Calculated properties

r2SCAN+SOC gives AuSnSb [P2_13] a density of states within about 0.4 eV of the Fermi energy of 0.360 states/eV per atom.

HSE06 gives chalcopyrite ZnSiAs2 [I-42d] a volume per atom of 22 A^3/atom.

MACE-MPA-0 (machine-learned potential) predicts that Zn substituting for In (site 2 of 3) in Hf6In5Sb [Cmmm] (1 in 15) has an energy of substitution of 0.1 eV.

HSE12s gives the (010) face of Sc2Te3 [P2_1/m] (10.1 Å film) an E_vac − E_VBM of 5.7 eV.